{"compound": "LiBePO4", "space_group": "R3", "method": "r²SCAN", "formation energy [eV atom⁻¹]": -2.70}